Calculations on germanium diffusion via vacancies in orthorhombic RhSi (Pnma) (at a Si lattice site with a paired Si vacancy, cell axes ordered b < a < c) with r²SCAN yield a Bader charge of Ge in the lowest-energy configuration of 0.39 e, a Ge magnetic moment in the lowest-energy configuration of 0 μ_B, a ΔV_rel (ground state) of -1.5 Å^3, a nearest germanium-rhodium separation in the lowest-energy state of 2.45 Å and a nearest germanium-silicon separation in the lowest-energy state of 2.64 Å.
With r²SCAN, we obtain for Mo on In's site next to Zn on In's site in bixbyite In2O3 (Ia-3) (charge +2, on the In site with 6 O at 2.13 to 2.23 Å, atom: Mo with 6 O at 1.81 to 2.18 Å, part of the defect) a ground-state Bader charge of Mo of 2.80 e.
Calculations on the dissociation of adsorbed MoO2Br2 into adsorbed MoOBr2 and O on the Mo-covered, Si-terminated Mo3Si(110) surface (17.7 Mo nm⁻²) (1.35 nm² of surface per periodic cell) with r2SCAN+rVV10//rev-vdW-DF2 (remark: the same calculation in rev-vdW-DF2 missed its lab check on clean surfaces' barriers; the barrier may be too high, as the path starts above the reactants' lowest state; the clean surface's value is doubtful) yield a ΔETS relative to the clean surface (gas-phase reference for both) of -5.02 eV.
With LDA, we obtain for La/V co-doped tetragonal HfO2 (P42/nmc) with 3.12% La and 3.12% V on the cation sites (zero external stress, random alloy modelled by one Hf30LaVO64 SQS) (remark: the same calculation in r2SCAN+rVV10 missed its lab check; the tetragonal cell is distorted, and is tetragonal only on average) an energy above the polar orthorhombic phase (Pca2_1) of 22.7 meV per formula unit.
With LAK with a full core hole on r2SCAN geometries, we obtain for an O atom (neighbours Ga at 1.90 Å (which has 5 O), Ga at 2.04 Å (5 O), In at 2.12 Å (6 O), In at 2.30 Å (6 O)) in amorphous InGaZnO4 quenched at 270 K/ps (sample 7, generated by quenching, no defect introduced, smeared by 1 eV, energy axis anchored to the peak position measured for ZnO) (remark: such values missed their lab check; a learned potential made the glass) a leading-edge position of the O K-edge XAS at σ_abs = 0.25 Mb of 532.27 eV, a spectral centroid Ec of the oxygen K-edge absorption in the range 528 to 548 eV of 538.90 eV, an O K-edge XAS peak position (1st of 2 peaks) of 534.2 eV and a position of the 2nd of 2 oxygen K-edge absorption peaks of 540.9 eV.
Calculations on interstitial H in amorphous In-Mg-Zn oxide (In:Mg:Zn = 3:1:2) with r²SCAN (remark: a learned potential made the glass; not checked against measurements; leaves out levels buried in the valence band; some of its traps are shallow in r2SCAN, and may ionise in a larger cell) yield a spread (standard deviation) across sites of the occupied Kohn–Sham defect state for a hydroxyl next to two trapped electrons, charge state -1 of 0.25 eV.
Calculations on a pair made of carbon on the silicon site and an aluminum-on-silicon substitution in 3C-SiC (F-43m) (3C polytype, charge 0, spin 1/2, about Cs symmetry, nucleus: C with 1 C at 1.59 Å, 2 Si at 1.94 Å and 1 Al at 2.19 Å, with the most spin) with HSE yield a smallest-magnitude principal value of the ¹³C hyperfine tensor of 4.10 MHz, a principal ¹³C hyperfine coupling constant of intermediate magnitude of 5.15 MHz, an A(¹³C) principal value (largest in magnitude) of 139 MHz and a core spin-polarisation contribution to the ¹³C Fermi contact term of -52.1 MHz.
With r2SCAN+rVV10, we obtain for the band of the wag of H bonded to two B (mixed with the bend of BH bonded to B and Si; wag of BH2 bonded to B; the higher in wavenumber of 2 such; one mode per cell) at the reacting site after the step Si-H* + B2H6 → Si-B2H5* + H2 on (2×1)-reconstructed Si(100) surface with each dimer atom capped by a single H (cell covering 1.2 square nanometres) (remark: the product may have lower forms) a harm. freq. of 959 cm^-1 and a harmonic frequency with H replaced by D of 685 cm^-1.
Calculations on a neutral O atom on P's site in H-terminated InP(001)-(2×2) (one hydrogen bonded to each dimer, in-plane cell area 1.39 nm²) with RPBE//r2SCAN+rVV10 (remark: r2SCAN+rVV10 missed its lab check) yield a ΔE_seg, 9th → 3rd atomic layer (< 0 if favourable) of -0.51 eV, an E_seg from atomic layer 9 to atomic layer 5 (negative if favourable) of -0.08 eV and a ΔE_seg, 9th → 7th atomic layer (< 0 if favourable) of -0.08 eV.
Calculations on a pair made of a vacancy on the silicon sublattice and a phosphorus-on-silicon substitution in zincblende SiGe (ordered compound, not a random alloy, M_tot(q = -1) = 2 μB, M_tot(q = -2) = 1 μB) with HISS + one-dimensional multiphonon theory with HSE06 coupling (remark: the same atoms are lower as another defect; the spin is unsure; from an extrapolated curve; such values missed their lab check badly, and real capture can be far faster) yield a σn(T = 300 K) for direct multiphonon capture of an electron at a defect of charge -1 of 3.8e-16 cm².
With r2SCAN+rVV10, we obtain for the reaction O-GaEt2* + O3 → O-GaEt(CH2CH2-OOOH)* (oxidant's insertion; following O-H* + GaEt3 → O-GaEt2* + C2H6; the grafted Ga is bonded to one O and one OH of the surface) on α-cristobalite SiO2(101) with 4.9 single silanols per nm² (1.63 nm² cell) (remark: not checked against measurements; an electron probably moves on adsorption; the surface has already gained unpaired spins) a reactant adsorption energy (negative if bound) of -1.16 eV.
Calculations on a Zn atom (neighbours O at 1.94, 1.98, 2.04 and 2.18 Å; nearest metal In at 3.04 Å; 2.11 Å from the defect) at an O vacancy (charge +2; the missing O was bonded to 2 In, 1 Ga and 1 Zn; nearest metals Ga at 1.6 Å, Zn at 2.1 Å, In at 2.6 Å, In at 2.8 Å and Zn at 3.4 Å) in amorphous 2:1:2 indium-gallium-zinc oxide with r2SCAN ΔSCF (remark: not checked against measurements; a learned potential made the glass; without the cell's charged background, about 0.2 eV higher per unit of positive charge) yield a Zn 2p core-level shift (CLS) from the mean Zn binding energy in the pristine film of 0.40 eV.